Calculated properties

DLPNO-CCSD(T)/CBS//B3LYP-D4 plus ωB97M-V/SMD solvation predicts that the aqueous cleavage of the Si-Si bond of Si(NH2)3-SiH3 (a cluster model of silicon-rich nitride) by HF2⁻ (3 further explicit waters, etchant at 1 mol/L, an alternative to the lowest path found, associative path) (remark: this method missed its lab check) has a Gibbs energy of activation at 25 °C taken as the largest increase from the reactants or any preceding minimum of 85.1 kJ/mol.